Compound  Space group  System  Functional  ρλ figure of merit for c-axis transport [10⁻¹⁶ Ω m²]
rhombohedral IrCuAl₄  R3̄m, no. 166  -  DFT-r2SCAN  14.42
hexagonal ZrRhPt  P6₃/mmc, no. 194  on the lattice of TiRhPt  DFT-r2SCAN  9.693